Within DFT (r2SCAN), hexagonal EuPdP in No. 194 is found to have a CIELAB lightness L* of 72, a CIE 1976 a* coordinate of 0.00, a CIELAB yellow-blue coordinate b* of 5 and a chroma C* of 5. monoclinic Ba₃Pd₄Al₇ in No. 12 was studied in DFT (r2SCAN), where its CIELAB lightness L* equals 74, its CIE 1976 a* coordinate equals 5, its CIELAB yellow-blue coordinate b* equals 7 and its chroma C* equals 9.